Relaxed structures from a DFT study of Hf on Al's site next to Li on Al's site in AlN (P63mc)

They can include metastable forms, forms that only their symmetry keeps from distorting, and reference structures, such as a clean host or a free molecule. Many lattices were held, and may come from another functional. Learned potentials proposed many of the starting structures, and made any amorphous part.

A supercell with the defect (78 Al, 1 Hf, 1 Li and 80 N atoms, charge -1), relaxed in r2SCAN:
160
Lattice="-12.4285 0 0 6.2142 -5.3817 9.9579 -1.5536 13.4542 0" pbc="T T T"
Al -7.758 4.489 0.001
Al -9.315 7.162 0.004
N -1.71 -0.787 1.849
N -1.539 9.667 1.847
N -7.731 -0.889 1.902
N -4.687 -0.884 1.899
N -9.289 1.833 1.907
N -6.215 1.804 1.901
N -3.137 1.833 1.895
N -0.007 1.801 1.909
N -10.865 4.474 1.906
N -7.755 4.5 1.903
N -4.675 4.487 1.898
N -1.56 4.48 1.9
N -3.125 7.132 1.895
N 0.02 7.125 1.901
N -9.314 7.165 1.906
N -6.212 7.18 1.896
N -10.869 9.851 1.911
N -7.763 9.865 1.903
N -4.65 9.873 1.897
N -10.735 -0.815 2.022
Hf -1.536 11.666 2.281
Al -7.765 0.898 2.485
Al -4.671 0.908 2.488
Al -10.838 0.952 2.482
Al -1.589 0.967 2.488
Al -9.301 3.603 2.497
Al -6.219 3.589 2.497
Al -3.122 3.608 2.492
Al 0 3.592 2.487
Al -10.856 6.257 2.499
Al -7.758 6.284 2.502
Al -4.679 6.267 2.498
Al -1.554 6.265 2.488
Al -3.131 8.907 2.485
Al 0.043 8.901 2.489
Al -9.313 8.959 2.493
Al -6.213 8.968 2.491
Al -10.815 11.662 2.483
Al -7.768 11.661 2.491
Al -4.718 11.671 2.488
N -9.294 -1.807 4.4
N -6.206 -1.797 4.391
N -3.112 -1.793 4.382
N -0.014 -1.803 4.395
N -7.764 0.896 4.391
N -4.66 0.898 4.39
N -1.559 0.907 4.388
N 1.557 0.928 4.4
N -9.31 3.601 4.403
N -6.218 3.59 4.398
N -3.11 3.594 4.389
N -0.002 3.598 4.39
N -7.761 6.281 4.4
N -4.669 6.279 4.394
N -1.555 6.278 4.385
N 1.563 6.279 4.401
N -9.314 8.958 4.394
N -6.209 8.964 4.388
N -3.109 8.961 4.375
N 0.004 8.961 4.386
Al 1.574 -0.886 4.936
Al -7.756 -0.899 4.985
Al -4.663 -0.897 4.986
Al -1.569 -0.888 4.983
Al -9.312 1.802 4.981
Al -6.215 1.793 4.982
Al -3.113 1.802 4.986
Al 0.001 1.804 4.979
Al -7.761 4.498 5.01
Al -4.664 4.488 4.99
Al -1.557 4.488 4.984
Al 1.556 4.484 4.984
Al -9.308 7.17 5.007
Al -6.217 7.176 5.021
Al -3.113 7.169 4.986
Al 0 7.168 4.983
Al -1.556 9.845 4.983
Al -7.762 9.863 4.984
Al -4.66 9.863 4.981
Al 1.562 9.861 4.979
N -6.217 -3.585 6.867
N -3.097 -3.586 6.863
N 0 -3.591 6.874
N 3.102 -3.59 6.875
N -7.763 -0.897 6.882
N -4.657 -0.902 6.881
N -1.554 -0.894 6.873
N 1.553 -0.897 6.851
N -6.211 1.785 6.878
N -3.107 1.793 6.88
N -0.004 1.797 6.878
N 3.111 1.79 6.877
N -7.764 4.49 6.913
N -4.659 4.477 6.87
N -1.558 4.485 6.881
N 1.549 4.481 6.88
N -9.314 7.172 6.91
N -6.221 7.173 6.913
N -3.105 7.18 6.866
N -0.005 7.175 6.874
Al -6.211 -1.802 7.48
Al -3.104 -1.803 7.479
Al 0.002 -1.794 7.455
Al 3.105 -1.791 7.455
Al -7.765 0.894 7.471
Al -4.657 0.89 7.473
Al -1.555 0.898 7.471
Al 1.551 0.893 7.454
Al -6.201 3.582 7.469
Al -3.113 3.59 7.483
Al -0.006 3.59 7.473
Al 3.102 3.582 7.468
Al -4.657 6.276 7.52
Al -1.565 6.282 7.478
Al 1.545 6.277 7.467
Al -6.21 8.977 7.519
Al -3.114 8.965 7.475
Al -0.002 8.968 7.469
Al 3.113 8.98 7.465
Al -7.756 6.285 7.59
N -4.658 -4.338 9.341
N -4.543 6.203 9.341
N -1.548 -4.481 9.37
N 1.55 -4.477 9.368
N 4.647 -4.454 9.356
N -6.23 -1.77 9.376
N -3.083 -1.77 9.371
N 0.002 -1.794 9.358
N 3.097 -1.782 9.358
N -4.652 0.883 9.37
N -1.545 0.896 9.367
N 1.542 0.885 9.356
N 4.657 0.897 9.371
N 3.075 3.543 9.358
N -6.196 3.555 9.359
N -3.095 3.556 9.377
N -0.003 3.587 9.371
N -1.54 6.28 9.369
N 1.508 6.278 9.357
N 4.54 6.206 9.484
Al -6.193 -3.589 9.948
Al 4.653 4.416 9.896
Al -4.651 4.499 9.949
Al 1.552 4.488 9.946
Li -6.147 7.215 9.906
Al -3.126 7.162 9.949
Al 3.05 7.202 9.896
Al -3.121 -3.587 9.952
Al -0.009 -3.586 9.956
Al 3.098 -3.571 9.951
Al -4.654 -0.912 9.957
Al 1.544 -0.899 9.954
Al 4.654 -0.896 9.955
Al -6.204 1.774 9.956
Al 0 1.796 9.953
Al 3.092 1.768 9.952
Al -1.562 4.489 9.954
Al -0.02 7.183 9.956
